Computed values

Formula; Space group; System; Theory; Remark; Result
Mg3AgIn12; P4/mmm; point defect V_In^{0} (site 3 of 5), 32-atom host supercell, chemical potentials taken from the elemental phases; HSE06; doubtful: it includes the strain energy of another functional's geometry; formation energy 0.4 eV
Cu2PSe4(101) slab; I-42m; 4.8 Å thick film; LDA; doubtful: it includes the strain energy of another functional's geometry; surface energy 0.4 J/m²
KYbS2; -; (11-20) thin film, approximately 8 Å thick, with Na on the outermost K sites; PBEsol; 4f levels left out; electron affinity 2.7 eV
MgTi2C; R3m; point defect N_C, on 1 of 7 sublattice sites; r2SCAN; -; density of states within about 0.4 eV of the Fermi level 0.653 states/eV per atom
Cu6Zn; R-3; (10-11) surface, 12.7 Å film; r²SCAN+D3(BJ); -; work function 4.3 eV
MnNi5Se8; I-4m2; point defect Cr_Ni (6-fold site), on 1 of 10 sublattice sites; PBEsol+DMFT; -; "largest lasting moment of a d shell in the paramagnet 3.433 μB; largest instantaneous moment of a d shell 3.650 μB"
KLaTi2O6; Imm2; point defect K_La^{0}, 40-atom host supercell, chemical potentials taken from the elemental phases; AM05; doubtful: it includes the strain energy of another functional's geometry; formation energy 7.3 eV
Mg2Rh3In; Cmmm; point defect V_In^{0}, 54-site supercell; OFR2; -; density of states within about 0.4 eV of the Fermi level 0.634 states/eV per atom
GaAlSb2(110) slab; Pca21; 10.6 Å thick film; HSEsol; -; theoretical band gap 0.5 eV
Sc3Rh; Pnma; (010) surface, 12.6 Å film; r²SCAN+SOC; doubtful: it includes the strain energy of another functional's geometry; surface energy 1.4 J/m²
ZrSn4S2Se8; P3m1; point defect P_Se (site 5 of 8), on 1 of 24 sublattice sites; HSE06+D3(BJ); -; "theoretical widest gap near the Fermi level 0.608 eV; theoretical gap between filled and empty levels 0.608 eV; net spin moment of the cell 1 μB; largest spin moment on one atom 0.298 μB"
Mg3La4Ag; P4/mmm; point defect V_La^{0} (14-fold site), 32-site supercell; HSE06; -; density of states within about 0.4 eV of the Fermi level 0.815 states/eV per atom
Ti3HfCN3; Pm-3m; neutral N interstitial, 32-atom cell, from the pure elements; SevenNet-0 (machine-learned potential); -; formation energy 1.4 eV
La2Sb; P4/nmm; point defect V_Sb^{0}, in the lanthanum-rich limit, using a cell of 24 atoms; PET-OMAD-S (machine-learned potential); -; formation energy 0.4 eV
GaAl5Sb6; R3; point defect Ga_Al^{0} (site 2 of 3), 48-atom host supercell, chemical potentials taken from the elemental phases; HSE06; -; formation energy 0.1 eV
Ti2Nb2C3(001) slab; C2/m; 10.5 Å thick film; HSE06; doubtful: it includes the strain energy of another functional's geometry; surface energy 2.7 J/m²
Fe3Co4; R3m; -; r2SCAN; -; "density of states within about 0.4 eV of the Fermi level 0.663 states/eV per atom; spin polarisation near the Fermi level -62.79 %; largest spin moment on one atom 2.861 μB"
WAl5; P6322; point defect Sn_W, on 1 of 8 sublattice sites; optB86b-vdW; -; density of states within about 0.4 eV of the Fermi level 0.310 states/eV per atom
Sc3GaO6; R-3; point defect Pb_Sc, on 1 of 12 sublattice sites; HSE06; -; substitution energy 8.6 eV
YTiF6(001) slab; Fm-3m; 8.2 Å thick film; PBEsol; -; electron affinity 3.6 eV
Mo3VS5Se3; P3m1; point defect Vac_Se^{0} (site 2 of 3), 36-atom host supercell, chemical potentials taken from the elemental phases; MACE-MPA-0 (machine-learned potential); doubtful: it includes the strain energy of another functional's geometry; formation energy 2.0 eV
In2Si2O7; C2/m; point defect Ga_Si, on 1 of 8 sublattice sites; HSE06; -; substitution energy 6.2 eV
Li4Ba2As3P; Amm2; -; PBEsol; -; "shear modulus (Hill average) 37.02 GPa; Young's modulus (Hill average) 86.29 GPa; highest zone-centre vibration of the computed cell 387.6 cm⁻¹; energy of mixing from Li2BaAs2 and Li2BaP2 in the I4/mmm structure 4.537 meV/atom; Poisson's ratio (Hill average) 0.166; longitudinal speed of sound in a polycrystal 4.584 km/s"
Pb4Sn2Se5Te; P3m1; neutral Se-on-Sn antisite (site 2 of 2), 36-atom cell; r2SCAN; -; theoretical widest gap near the Fermi level 0.328 eV
Mn6CoPt; P4/mmm; point defect Ir_Co, on 1 of 4 sublattice sites; PET-OMat-S (machine-learned potential); -; substitution energy -0.3 eV
Cs2In2As2O(010) slab; C2/m; 4.3 Å thick film; HSE06; -; surface energy 0.4 J/m²
Y2Zn4GaAl3; P-4m2; point defect Hg_Ga, on 1 of 4 sublattice sites; LDA; doubtful: it includes the strain energy of another functional's geometry; substitution energy 0.3 eV
SrGeSe3; C2/m; -; r2SCAN; -; mean electron effective mass 0.25 electron masses
Al5PSb4; I-4; point defect V_Al^{0} (next to 4 Sb), 40-site supercell; r2SCAN; doubtful: the moment doesn't fit the electron count, so bands are partly filled on this k-mesh; "theoretical widest gap near the Fermi level 1.168 eV; theoretical gap between filled and empty levels 0.000 eV"
La2CoAg(010) slab; P21/m; 4.5 Å thick film; HSE06; -; work function 2.6 eV
Al2Se3; P3m1; point defect V_Se^{0} (site 2 of 3), 45-site supercell; r²SCAN+D3(BJ); -; "mean outward shift of the defect site's first shell of neighbours -0.241 Å; largest shift of a host atom 0.270 Å"
TaMn2Si; Fm-3m; -; PBEsol+DMFT; -; "largest lasting moment of a d shell in the paramagnet 0.402 μB; largest instantaneous moment of a d shell 1.846 μB"